Simulation summary

DFT-HSE06 run on In2Al4P3As3 (P3m1), under biaxial strain of -2% in the (0001) plane finished: volume = 22.7 Å3/atom
DFT (LDA) run on Al2PSb (Pmc21), at 4 GPa finished: volume = 23.0 Å3/atom
TM run on OsTl2 (I4/mmm) finished: volume = 21.0 Å3/atom
DFT-PBEsol run on InB3N4 (P-43m), under biaxial strain of +1% in the (111) plane finished: volume = 8.1 Å3/atom
DFT-r2SCAN run on SrZn4Pd (P-6m2) finished: volume = 18.3 Å3/atom
TM run on LaYV2O8 (I-4m2) finished: volume = 14.3 Å3/atom
DFT-PBEsol run on MgScCu2Ag2 (Imm2) finished: volume = 16.4 Å3/atom
DFT-r2SCAN run on VTiCN (I41md) finished: volume = 9.3 Å3/atom
EAM (force field) run on CoNiPd (Imm2) finished: volume = 12.5 Å3/atom
HSE06+D3(BJ) run on Zn2SiGeSe6 (R3) finished: volume = 20.7 Å3/atom
MACE-MPA-0 (machine-learned potential) run on SnGe3Pb6 (I-4m2) finished: volume = 35.6 Å3/atom
MACE-MPA-0 (machine-learned potential) run on Ba2AlTaO6 (Fm-3m) finished: volume = 13.0 Å3/atom